[HSE06 hybrid DFT] Hg2Zn5S7 (I-4m2), -2% biaxial strain in the (001) plane: calculated band-gap energy = 1.70 eV
[optB88-vdW] CaGaSn (P63/mmc): calculated band-gap energy = 0.00 eV